Compound & Case & Theory & Remark & Energy of the substitutional N above the most stable state of N there [eV] & Energy of the interstitial N above the most stable state of N there [eV] \\
\hline
diffusive transport of nitrogen along the Cu(111)/TiN(111) coincidence interface (TiN terminated by Ti) & 4:3 lattice match, 30° rotation, strains of -2.4% and -2.4% in TiN & RPBE & the same calculation in r2SCAN missed its lab check; an idealized interface & 0.64 & 0.00 \\